## Pd₂LaMg [No. 166], v(La)⁰ defect, calculated in a cell of 64 atoms
N12 results
average DOS within approximately ±0.4 eV of the Fermi level: 0.533 states/eV per atom

## Al₃PtRu₂ [No. 65], v(Ru)⁰ defect, 24-atom cell, μ_i = μ_i(pure element)
PET-OMat-S (machine-learned potential) results
formation energy: 2.01 eV